* Gd0.25Y0.75NbO4 (space group C2/c, monoclinic), random mixed crystal: HSE06 calculated band-gap energy 5.23 eV